Calculated properties

r²SCAN run on a-InGaZnO4 at a low density of 5.53 g/cm³, In atom (bonded to 5 O; to 6 O without the defect; 2.59 Å from the defect) at an O vacancy holding one H (charge +1; as H on metal; the missing O was bonded to 2 In, 1 Ga and 1 Zn; nearest metals Ga at 1.8 Å, In at 2.2 Å, In at 2.6 Å, Zn at 3.6 Å and Zn at 3.7 Å) (remark: such values missed their lab check, which had only other elements; a learned potential made the glass; includes a lasting rearrangement of the glass) finished: quadrupole coupling C_Q of ¹¹⁵In = -209 MHz, field-gradient asymmetry η = 0.80